Calculated properties

transition-state theory on rev-vdW-DF2//r2SCAN+rVV10 run on otherwise H-saturated Si(111), reaction SiH2Cl2(g) → SiH2Cl* + Cl* (dissociative adsorption) at two neighbouring top atoms (bare Si and bare Si), 1.15 nm² surface cell (remark: r2SCAN+rVV10 missed its lab check on barriers) finished: log10 of the gas-surface reaction rate in s⁻¹ per free site at a reactant gas pressure of 1 Torr and 400 °C = 4.2, log10 of the gas-surface reaction rate in s⁻¹ per free site at a reactant gas pressure of 1 Torr and 600 °C = 3.6, log10 of the gas-surface reaction rate in s⁻¹ per free site at a reactant gas pressure of 1 Torr and 800 °C = 3.3, log10 of the gas-surface reaction rate in s⁻¹ per free site at a reactant gas pressure of 1 Torr and 1000 °C = 3.1